{"compound": "β-Ga2O3(001)/PtTe interface", "method": "r2SCAN with HSE06 band edges", "remark": "this method failed its lab check", "electron barrier [eV]": 1.44, "hole barrier [eV]": 2.75}
{"compound": "As in place of Si at the interface of NiSi2(111) on Si(111), type B", "system": "1.95×10¹⁴ per cm²", "method": "DFT-r2SCAN", "remark": "an idealized interface; this method failed its lab check", "electron barrier [eV]": 0.10, "hole barrier [eV]": 0.68}
{"compound": "Cmcm CaAg(001) on P213 RuSi(110)", "method": "r2SCAN+rVV10 with HSE06 band edges", "remark": "this method failed a lab check: a barrier's change between two metals on one substrate", "electron barrier [eV]": 0.46, "hole barrier [eV]": 0.24}
{"compound": "6H-SiC(0001)/YB2 interface", "method": "r2SCAN with HSE06 band edges", "remark": "this method failed its lab check", "electron barrier [eV]": 1.18, "hole barrier [eV]": 1.73}
{"compound": "GaN(10-10)/CuGa2 interface", "method": "r2SCAN with HSE06 band edges", "remark": "this method failed its lab check", "electron barrier [eV]": 0.81, "hole barrier [eV]": 2.34}
{"compound": "AuAl2(111)/ML WSSe (Se side down) junction", "method": "r2SCAN+rVV10 with HSE06 band edges", "remark": "this method failed a lab check: a barrier's change between two contacts, against spectra", "electron barrier [eV]": 0.855, "hole barrier [eV]": 1.075}
{"compound": "AgInTe2(001) (I-42d) with a TiN(100) (Fm-3m) overlayer", "method": "r2SCAN+rVV10 with HSE06 band edges", "remark": "this method failed a lab check: a barrier's change between two metals on one substrate", "electron barrier [eV]": 0.80, "hole barrier [eV]": 0.00}
{"compound": "NbSe2/ML Sb2Te3 junction", "method": "r2SCAN+rVV10 with HSE06 band edges", "remark": "this method failed a lab check: a barrier's change between two contacts, against spectra", "electron barrier [eV]": 0.542, "hole barrier [eV]": 0.192}
{"compound": "CdSe(0001)/NiAl interface", "method": "r2SCAN with HSE06 band edges", "remark": "this method failed a lab check: a barrier's change between two contacts on one III–V crystal; this method failed a lab check: a barrier's change between two nitrides or other such compounds on Si or Ge", "electron barrier [eV]": -0.19, "hole barrier [eV]": 1.60}
{"compound": "Pd(111)/LiCl(001) stack", "method": "r2SCAN+rVV10 with HSE06 band edges", "electron barrier [eV]": 4.30}
{"compound": "InGaP2(110)/Bi interface", "method": "r2SCAN with HSE06 band edges", "remark": "this method failed a lab check: a barrier's change between two contacts on one III–V crystal; this method failed a lab check: a barrier's change between two nitrides or other such compounds on Si or Ge", "electron barrier [eV]": 0.87, "hole barrier [eV]": 0.86}
{"compound": "Pt substituting for Ni at the NiSi2(110)/Si(110) interface", "system": "impurity sheet density 1.59×10¹⁴ cm⁻²", "method": "DFT-HSE06", "remark": "another sort of site lies lower; an idealized interface; the same calculation in r2SCAN failed its lab check", "electron barrier [eV]": 0.47, "hole barrier [eV]": 0.68}
{"compound": "Re on O-terminated diamond(110)", "method": "r2SCAN with HSE06 band edges", "remark": "this method failed its lab check", "electron barrier [eV]": 3.70, "hole barrier [eV]": 1.59}
{"compound": "GaN(0001)/PtGe2 interface", "method": "r2SCAN with HSE06 band edges", "remark": "this method failed its lab check", "electron barrier [eV]": 1.41, "hole barrier [eV]": 1.74}
{"compound": "InGaP2(100) (P-4m2) [zincblende (110)] with a ScRh3(110) (Pm-3m) overlayer", "method": "r2SCAN+rVV10 with HSE06 band edges", "remark": "this method failed a lab check: a barrier's change between two metals on one substrate", "electron barrier [eV]": 1.11, "hole barrier [eV]": 0.67}
{"compound": "ZnSiAs2(101) (I-42d) with a CoGe2(110) (Cmce) overlayer", "method": "r2SCAN+rVV10 with HSE06 band edges", "remark": "this method failed a lab check: a barrier's change between two metals on one substrate", "electron barrier [eV]": 1.13, "hole barrier [eV]": 0.56}
{"compound": "I4/mmm In(101) on I41/amd TbPO4(100)", "method": "r2SCAN+rVV10 with HSE06 band edges", "remark": "this method failed a lab check: a barrier's change between two metals on one substrate; 4f levels left out", "electron barrier [eV]": 3.06, "hole barrier [eV]": 4.85}
{"compound": "SiGe(110) (F-43m) with a ThN(111) (Fm-3m) overlayer", "method": "r2SCAN+rVV10 with HSE06 band edges", "remark": "this method failed a lab check: a barrier's change between two metals on one substrate", "electron barrier [eV]": 0.71, "hole barrier [eV]": 0.30}
{"compound": "LaCuOSe(100) (P4/nmm) with a Cs(110) (Im-3m) overlayer", "method": "r2SCAN+rVV10 with HSE06 band edges", "remark": "this method failed a lab check: a barrier's change between two metals on one substrate", "electron barrier [eV]": 0.67, "hole barrier [eV]": 1.96}
{"compound": "AlGaN2(0001)/YAg interface", "method": "r2SCAN with HSE06 band edges", "remark": "this method failed its lab check", "electron barrier [eV]": 0.06, "hole barrier [eV]": 4.12}
{"compound": "In(101)/ThO2(110) stack", "method": "r2SCAN+rVV10 with HSE06 band edges", "electron barrier [eV]": 2.17}
{"compound": "HfSe3(001) (P21/m) with a Sr(0001) (P63/mmc) overlayer", "method": "r2SCAN+rVV10 with HSE06 band edges", "remark": "this method failed a lab check: a barrier's change between two metals on one substrate", "electron barrier [eV]": 0.10, "hole barrier [eV]": 0.72}
{"compound": "Ru(0001)/LaInO3(100) stack", "method": "r2SCAN+rVV10 with HSE06 band edges", "electron barrier [eV]": 1.48}
{"compound": "ZrO2(001) (P42/nmc) with a Ti3AlC2(0001) (P63/mmc) overlayer", "method": "r2SCAN+rVV10 with HSE06 band edges", "remark": "this method failed a lab check: a barrier's change between two metals on one substrate", "electron barrier [eV]": 0.63, "hole barrier [eV]": 5.07}
{"compound": "OsAl2(001) (I4/mmm) with a Ti5Si4(001) (P41212) overlayer", "method": "r2SCAN+rVV10 with HSE06 band edges", "remark": "this method failed a lab check: a barrier's change between two metals on one substrate", "electron barrier [eV]": 0.60, "hole barrier [eV]": 0.43}
{"compound": "ZnWO4(110) (P2/c) with a LaMg3(100) (Fm-3m) overlayer", "method": "r2SCAN+rVV10 with HSE06 band edges", "remark": "this method failed a lab check: a barrier's change between two metals on one substrate", "electron barrier [eV]": 0.50, "hole barrier [eV]": 3.85}
{"compound": "P63/mmc Ti(0001) on Pmc21 ScAlN2(100) [wurtzite (11-20)]", "method": "r2SCAN+rVV10 with HSE06 band edges", "remark": "this method failed a lab check: a barrier's change between two metals on one substrate", "electron barrier [eV]": 1.24, "hole barrier [eV]": 2.97}
{"compound": "SiGe(001)/Mo2B interface", "method": "r2SCAN with HSE06 band edges", "remark": "this method failed its lab check", "electron barrier [eV]": 0.60, "hole barrier [eV]": 0.44}
{"compound": "InAlAs2(110)/ScNi interface", "method": "r2SCAN with HSE06 band edges", "remark": "this method failed its lab check", "electron barrier [eV]": 0.15, "hole barrier [eV]": 1.21}
{"compound": "AlGaAs2(001)/RhGa interface", "method": "r2SCAN with HSE06 band edges", "remark": "this method failed its lab check", "electron barrier [eV]": 0.87, "hole barrier [eV]": 0.87}
{"compound": "AlN(0001)/PtSn2 interface", "method": "r2SCAN with HSE06 band edges", "remark": "this method failed its lab check", "electron barrier [eV]": 2.60, "hole barrier [eV]": 3.01}
{"compound": "TiH2 on SiGe(001)", "method": "r2SCAN with HSE06 band edges", "remark": "this method failed its lab check", "electron barrier [eV]": 0.50, "hole barrier [eV]": 0.53}